DFT results

Task: estimate the MACE-MPA-0 (machine-learned potential) result for orthorhombic Li2SiTe3 in Imm2, No. 44 (remark: without LO-TO splitting).
Answer: maximum zone-center phonon frequency (no LO-TO splitting) 360 cm-1

Q: What does CHGNet 0.3.0 (machine-learned potential) give for orthorhombic Si2CGe in Pmc2_1, No. 26 (under biaxial strain of -1% in the (100) plane) (remark: doubtful: it relaxed to a cell whose proportions differ from the given one's by over 8%)?
A: The energy difference ΔE with respect to the unstrained lattice is 1.566 meV per atom and the mean in-plane stress (negative in compression) is -1.640 GPa.

Q: What does GLLB-SC give for KAg3ZrSe2S2 in Cmm2 (+3% biaxial strain in the (001) plane)?
A: The conduction-band effective mass is 0.32 m_0.

Q: What does GGA-PBEsol give for tetragonal Na2SrS2 in I4/mmm, No. 139 (remark: doubtful: the cell is unstable against strain in DFT)?
A: The elastic stiffness c11 is 85.54 GPa, the elastic stiffness c12 is 11.35 GPa, the elastic stiffness c13 is 17.78 GPa, the elastic stiffness c33 is 101.2 GPa and the elastic stiffness c44 is -10.26 GPa.

Q: What does SevenNet-0 (machine-learned potential) give for Zr6WPd in I4/mmm?
A: The elastic stiffness c44 is 5.88 GPa, the Poisson's ratio from the Hill-averaged bulk and shear moduli is 0.456, the aggregate compressional wave velocity VP is 3.778 km s⁻¹, the transverse sound velocity vt of the polycrystalline aggregate is 1.080 km s⁻¹ and the Debye temperature (elastic) is 131.9 K.

Task: estimate the GGA-PBEsol result for monoclinic Zn3Au8 in C2/m, No. 12.
Answer: B0 155 GPa

Q: What does EAM (force field) give for monoclinic Ni4AlCo3 in P2/m, No. 10?
A: The min. optical phonon freq. at Γ (imag. as negative) is 124.8 cm-1.

Task: estimate the MACE-MPA-0 (machine-learned potential) result for cubic Ba3SiO in Pm-3m, No. 221.
Answer: heat of formation -1.19 eV/atom

Task: estimate the GGA-PBEsol result for monoclinic Al4CdSbAs3Se in Pm, No. 6 (under biaxial strain of +1.5% in the (100) plane).
Answer: average volume per atom 25.5 Å3/atom

Task: estimate the MACE-MPA-0 (machine-learned potential) result for tetragonal CdFeGe2As4 in I-4, No. 82.
Answer: heat of formation 0.04 eV/atom

Q: What does PET-OMAD-S (machine-learned potential) give for tetragonal In3CuSb2Se2 in P-4m2, No. 115?
A: The heat of formation is -0.20 eV/atom.

Task: estimate the PET-MAD-S 1.6 (machine-learned potential) result for cubic Rh7Ir in Fm-3m, No. 225.
Answer: min. optical phonon freq. at Γ (imag. as negative) 113.2 cm-1

Task: estimate the MACE-MPA-0 (machine-learned potential) result for trigonal Cd6STe5 in P3m1, No. 156.
Answer: average volume per atom 35.1 Å3/atom

Task: estimate the HSE06 result for Ti6PdSe2 in P-62m.
Answer: B0 148 GPa

Q: What does HSE06 give for hexagonal Al2MgP2 in P6_3/mmc, No. 194?
A: The calculated smallest direct gap is 2.207 eV.

Task: estimate the PBEsol+DMFT result for orthorhombic GaCo2Sc in Cmcm, No. 63.
Answer: largest long-lived d-shell local moment in the paramagnetic state 0.352 Bohr magnetons, maximum instantaneous local moment of a d shell 1.454 Bohr magnetons and quasi-particle mass in units of the bare band mass 1.658

Task: estimate the MACE-MPA-0+D3(BJ) (machine-learned potential) result for rhombohedral CuSiAsS in R3m, No. 160.
Answer: heat of formation -0.31 eV/atom

Task: estimate the WC result for tetragonal Co5NbTi4 in P4/mmm, No. 123 (at 16 gigapascals) (remark: doubtful).
Answer: net magnetic moment μ 0.13 μ_B/atom

Q: What does rev-vdW-DF2 give for La2Sb2O4I3Br in I4mm?
A: The conduction-band effective mass is 0.25 m_0.

Q: What does rVV10 give for triclinic C4Br4S3 in P-1, No. 2 (remark: doubtful)?
A: The orientationally averaged effective hole mass (harmonic average) is 2.654 m_0.

Task: estimate the MN12-SX result for tetragonal CuAg in P4/mmm, No. 123 (-1% uniaxial deformation along [100]).
Answer: density of states within about 0.2 eV of the Fermi energy 0.231 states/eV per atom

Task: estimate the AM05 result for hexagonal Mo2Ta in P6_3/mmc, No. 194 (remark: doubtful: it includes the strain energy of another functional's geometry).
Answer: heat of formation 0.09 eV/atom

Q: What does LDA give for trigonal ordered TaPtSe2.5Te1.5 in P3m1, No. 156?
A: The density of states within about 0.4 eV of the Fermi energy is 0.481 states/eV per atom.

Task: estimate the BEEF-vdW result for orthorhombic PtCoRuNb in Pmmm, No. 47 (under biaxial strain of +3% in the (001) plane).
Answer: density of states within about 0.2 eV of the Fermi energy 0.975 states/eV per atom, Fermi-surface average of vF 3.010 10⁵ m/s, energy difference ΔE with respect to the unstrained lattice 30.45 meV per atom and mean in-plane stress (negative in compression) 10.55 GPa